DFT results

Formula & Theory & Shortest distance across [Å] & Interface dipole [eV] \\
\hline
P63/mmc MnSb(10-10) on Pm-3m BaZrO3(100), fit 2 & r2SCAN+rVV10 & 2.26 & 2.75 \\
inverse perovskite Ti$_{3}$AlN (100) grown on tetragonal BaTiO$_{3}$ (100) & r2SCAN+rVV10 & 1.98 & -0.788 \\
orthorhombic Y$_{4}$C$_{5}$ (100) grown on cubic CaS (100) & r2SCAN+rVV10 & 2.61 & 1.26 \\
Pnma HfSi(110) on Fm-3m SrS(100) & r2SCAN+rVV10 & 2.54 & 1.04 \\
Fm-3m Al(100) on Fd-3m ZnGa2O4(110) & r2SCAN+rVV10 & 1.80 & 0.0840 \\
rutile-type IrO$_{2}$ (100) grown on cubic RbCl (100), fit 2 & r2SCAN+rVV10 & 2.37 & 3.01 \\
cubic LuMg (111) grown on hexagonal BaAgP (0001) & r2SCAN+rVV10 & 2.68 & 2.46 \\
delafossite PtCoO$_{2}$ (01-12) grown on tetragonal SnO$_{2}$ (100), fit 4 & r2SCAN+rVV10 & 1.86 & -1.12 \\
trigonal MgBr$_{2}$ (0001) grown on cubic BP (111)A, fit 3 & r2SCAN+rVV10 & 3.36 & -0.179 \\
Im-3m Fe(100) on Pm-3m BaZrO3(100) & r2SCAN+rVV10 & 1.98 & 0.550 \\
cubic YB$_{6}$ (111) grown on hexagonal ZnO (11-20) & r2SCAN+rVV10 & 1.50 & -0.513 \\
tetragonal Ti$_{5}$Se$_{4}$ (100) grown on cubic NaCl (100), fit 3 & r2SCAN+rVV10 & 2.65 & 0.541 \\
hcp Er (10-10) grown on rhombohedral CdCl$_{2}$ (0001), fit 2 & r2SCAN+rVV10 & 2.60 & -1.01 \\
cubic MgAg (110) grown on ε-GaSe (0001) & r2SCAN+rVV10 & 2.84 & 0.309 \\
monoclinic Ta$_{2}$Se$_{3}$ (10-1) grown on orthorhombic AlGaN$_{2}$ (010) [wurtzite (10-10)] & r2SCAN+rVV10 & 2.83 & -0.163 \\
rutile-type RuO$_{2}$ (110) grown on tetragonal SrO$_{2}$ (001) & r2SCAN+rVV10 & 1.99 & 0.889 \\